Calculated properties

CaRuO4 [#80] | HSE (remark: doubtful) | theoretical widest gap near the Fermi level 2.045 eV
AgZn2AlSe4 (100) [#121], 11.5 Å film | HISS | electron affinity 4.38 eV
Sc4Ir3Ag [#166] | PET-OMat-S (machine-learned potential) | elastic constant C44 41.70 GPa | Poisson's ratio (Hill average) 0.350 | longitudinal speed of sound in a polycrystal 4.372 km/s | transverse speed of sound in a polycrystal 2.101 km/s | elastic Debye temperature 270.5 K
CuAlF6 (11-20) [#148], 7.3 Å film | GGA-PBEsol | surface energy 0.66 J/m²
YScCS (11-20) [#160], 7.1 Å film | r²SCAN+D3(BJ)-ATM | surface energy 1.81 J/m²
FeNiTe [#164], sheet, 1 layer | DFT-LDA | density of states within about 0.2 eV of the Fermi level 0.722 states/eV per atom | spin polarisation near the Fermi level -16.34 % | largest spin moment on one atom 2.163 μB | magnetocrystalline anisotropy (positive for an easy axis) -0.020 meV/atom | magnetocrystalline anisotropy per area of the film (positive for an easy axis) -0.146 mJ/m² | orbital moment of the most magnetic element 0.051 μB
LaIr4B4 (001) [#86], 7.9 Å film | HSE (remark: doubtful: it includes the strain energy of another functional's geometry) | surface energy 2.21 J/m²
InGaZnO4 (11-20) [#160], 8.3 Å film | GGA-PBEsol | electron affinity 4.75 eV
Ta3RuSe8 [#8], antimony-on-selenium substitution (site 3 of 4), 1 in 16 | HSE (remark: doubtful: the cells may differ in a second way, such as a distortion that only some of them made, so their differences needn't come from the stated change) | density of states within about 0.4 eV of the Fermi level 0.271 states/eV per atom
ZrIn2Ga [I4/mmm], (100) surface, 8.2 Å film | r²SCAN | density of states within about 0.2 eV of the Fermi level 0.720 states/eV per atom
Mo2N3 [#8] | GGA-PBEsol | formation energy -0.55 eV per atom
Sr2AuCu3Sn4 [#21], barium-on-strontium substitution, 1 in 6 | GGA-PBEsol | substitution energy -0.05 eV
ordered Ag2Cu2TiSe0.5S3.5 [#8], middle pair | r²SCAN | theoretical widest gap near the Fermi level 1.683 eV | theoretical gap between filled and empty levels 1.683 eV
BaMgGa3, (100) film, about 14 Å thick, with Sn for the outermost Ga | HISS | density of states within about 0.2 eV of the Fermi level 0.281 states/eV per atom
Pb2HfNbO6 [#225] | DFT-LDA | theoretical band gap 0.00 eV
Th2NSbO (100) [#119], 12.0 Å film | r²SCAN | work function 3.16 eV